Q: What does DFT (PBEsol) give for the (100) surface of SrCaTi2O6 (space group I-42m) (8.1 Å film)?
A: The conduction band minimum below the vacuum level is 3.72 eV.

Q: What does PBE+D3 give for a (1 1 0)-oriented thortveitite-type Cd$_2$As$_2$O$_7$ surface (space group C2/m) (slab thickness = 16.7 Å)?
A: The conduction band minimum below the vacuum level is 5.46 eV.

Task: estimate the bond-order (force field) result for the (110) surface of ZnTe (space group F-43m) (17.3 Å film).
Answer: γ$_{surf}$ 0.74 J/m²
Measurements on it find a surface energy of 0.56 J/m² ((110) face, fracture energy, fracture experiments).

Task: estimate the rev-vdW-DF2 result for the (11-20) surface of PdNiSi4 (space group R-3m) (5.9 Å film).
Answer: calculated energy band gap 0.00 eV

Task: estimate the DFT (PBEsol) result for a (1 1 1)-oriented Ba surface (space group Fm-3m) (slab thickness = 10.7 Å).
Answer: γ$_{surf}$ 0.35 J/m²

Q: What does SevenNet-0 (machine-learned potential) give for a (1 0 0)-oriented TiVO$_4$ surface (space group P-42$_1$m) (slab thickness = 9.1 Å)?
A: The γ$_{surf}$ is 0.50 J/m².

Q: What does MACE-MPA-0 (machine-learned potential) give for TiO2 (space group I4/mmm)?
A: The ΔH$_f$ is -3.18 eV per atom.
Measurements on TiO2 (phase not stated) find a formation enthalpy of -218 kcal/mol (291 K, crystalline).

Q: What does DFT (PBE) give for a (1 1 0)-oriented L10 NiFe surface (space group P4/mmm) (slab thickness = 8.9 Å)?
A: The magnetic moment per atom is 1.70 μB per atom.

Q: What does PBE0@PBE give for a (1 1 0)-oriented zinc-blende Si$_{0.5}$Ge$_{0.5}$ surface (3.9 Å thick hydrogen-passivated film)?
A: The conduction band minimum below the vacuum level is 2.20 eV.

Q: What does DFT (r2SCAN) give for a (11-20)-oriented LiCuS surface (space group P6$_3$/mmc) (slab thickness = 3.9 Å)?
A: The E$_{vac}$ − E$_{VBM}$ is 4.20 eV.

Q: What does DFT (r2SCAN) give for TaNb$_2$C$_3$ (space group P-3m1)?
A: The DOS near E$_F$ (about ±0.4 eV) is 0.329 states/eV per atom.

Q: What does DFT (PBE) give for the point defect $\mathrm{As_{Sn}}$ (8-fold site) in Ba$_5$Sn$_3$ (space group Fmmm) (1 in every 12 substituted)?
A: The DOS near E$_F$ (about ±0.4 eV) is 0.582 states/eV per atom.

Task: estimate the MACE-MPA-0 (machine-learned potential) result for a (11-20)-oriented ordered CdSe$_{0.5}$Te$_{0.5}$ surface (space group R3m) (slab thickness = 11.1 Å).
Answer: γ$_{surf}$ 0.19 J/m²

Q: What does DFT (PBE) give for a (0 1 0)-oriented ordered Hf$_{0.5}$Ti$_{0.5}$O$_2$ surface (space group P2$_1$/m) (slab thickness = 3.8 Å)?
A: The E$_{vac}$ − E$_{VBM}$ is 7.58 eV.

Q: What does DFT (r2SCAN) give for a neutral N vacancy (next to 1 Ge and 2 Si) in Ge3Si3N8 (space group P31c) (28-atom cell, from the pure elements) (remark: doubtful)?
A: The ΔE$_f$ is 4.96 eV.

Task: estimate the hybrid DFT (HSE06) result for a two-dimensional structure of ordered AsSbSe$_{0.5}$Te$_{2.5}$ (space group Pm) (1 monolayer) (remark: doubtful).
Answer: E$_{vac}$ − E$_{VBM}$ 4.96 eV

Q: What does DFT (PBEsol) give for Rb$_2$SbCl$_6$ (space group Fm-3m)?
A: The DOS near E$_F$ (about ±0.4 eV) is 0.250 states/eV per atom.

Q: What does DFT (PBEsol) give for the point defect $\mathrm{Ge_{Ga}}$ in Hf$_2$GaSb$_3$ (space group P-4m2) (1 in every 4 substituted)?
A: The cell parameter a is 3.887 Å, the c is 8.560 Å, the average distance from the dopant site to its 8 nearest neighbors is 2.852 Å and the relative change in volume per atom is 0.110 %.

Task: estimate the DFT (PBEsol) result for the neutral point defect $\mathrm{v_{S}}$ (4-fold site) in CuCrS$_2$ (space group R3m) (28-atom host supercell, chemical potentials taken from the elemental phases).
Answer: ΔE$_f$ 3.77 eV

Task: estimate the DFT (LDA) result for the (11-20) surface of InGaN2 (space group P3m1) (6.7 Å film).
Answer: E$_{vac}$ − E$_{VBM}$ 5.87 eV

Task: estimate the DFT (PBE) result for the (110) surface of CdO (space group F-43m) (3.6 Å film).
Answer: conduction band minimum below the vacuum level 4.64 eV

Q: What does PBE+D3(BJ) give for AgLi$_5$AlSn (space group R3m)?
A: The DOS near E$_F$ (about ±0.4 eV) is 0.317 states/eV per atom.

Task: estimate the WC result for Ta$_2$F (space group Fmmm).
Answer: DOS near E$_F$ (about ±0.4 eV) 0.650 states/eV per atom

Q: What does DFT (PBE) give for the (100) surface of Au2SnTe3 (space group Imm2) (4.6 Å film)?
A: The DOS near E$_F$ (about ±0.2 eV) is 0.301 states/eV per atom.

Q: What does PBE+D3(BJ) give for a neutral Se vacancy in Nb2S3Se (space group P3m1) (24-atom cell, from the pure elements)?
A: The ΔE$_f$ is 2.20 eV.

Q: What does DFT (PBEsol) give for the (1 1 0) facet of thortveitite (Sc$_2$Si$_2$O$_7$) (slab thickness = 15.2 Å)?
A: The E$_{vac}$ − E$_{VBM}$ is 7.21 eV.

Task: estimate the LAK result for CaN$_2$ (space group I4/mmm).
Answer: DOS near E$_F$ (about ±0.4 eV) 0.456 states/eV per atom

Q: What does DFT (r2SCAN) give for a neutral Ti-on-Mg antisite in geikielite (MgTiO3) (space group R-3) (40-atom cell, from the pure elements) (remark: doubtful: it includes the strain energy of another functional's geometry)?
A: The ΔE$_f$ is 0.87 eV.

Task: estimate the AM05 result for the point defect $\mathrm{P_{Sn}}$ in antiperovskite Sr$_3$SnO (space group Pm-3m) (1 in every 7 substituted) (remark: doubtful: it includes the strain energy of another functional's geometry).
Answer: energy of substitution 0.41 eV

Task: estimate the DFT (PBE) result for a (11-20)-oriented BaSb$_2$O$_6$ surface (space group P-31m) (slab thickness = 5.4 Å).
Answer: average nearest-neighbour interatomic distance 2.002 Å, geometric slab thickness excluding atomic radii 4.419 Å and shortest interatomic distance d$_{min}$ 1.862 Å

Task: estimate the DFT (PBE) result for ordered BaSn$_{0.5}$Ge$_{2.5}$ (space group Amm2) (remark: doubtful: it includes the strain energy of another functional's geometry).
Answer: enthalpy of mixing ΔH$_{mix}$ from the P63/mmc end members BaSn$_3$ and BaGe$_3$ 19.84 meV atom⁻¹

Q: What does DFT (PBEsol) give for SnGe (space group F-43m)?
A: The DOS near E$_F$ (about ±0.4 eV) is 0.085 states/eV per atom.